When cubic CdSeS (space group P213, #198) (temperature: 600, bands: hse06, carriers: holes, doping: 19) is calculated with phonons at Γ and the response to a field (r2SCAN+rVV10), the static relative permittivity supplied to AMSET is 14.0 and the effective polar optical phonon energy is 21 meV.
We ran phonons at Γ and the response to a field (r2SCAN+rVV10) on tetragonal V2O5 (space group P4/n, #85) (temperature: 900, bands: hse06, carriers: electrons, doping: 19) and found that its static relative permittivity supplied to AMSET is 43.1 and its effective polar optical phonon energy is 90 meV.
When BiGeTe3 (space group Cmc21) (temperature: 900, bands: hse06, carriers: holes, doping: 19) is calculated with phonons at Γ and the response to a field (r2SCAN+rVV10), the static relative permittivity supplied to AMSET is 25.4 and the effective polar optical phonon energy is 15 meV.
When cubic Tl3AsSe3 (space group P213, #198) (temperature: 600, bands: hse06, carriers: holes, doping: 19) is calculated with phonons at Γ and the response to a field (r2SCAN+rVV10), the static relative permittivity supplied to AMSET is 23.5 and the effective polar optical phonon energy is 13 meV.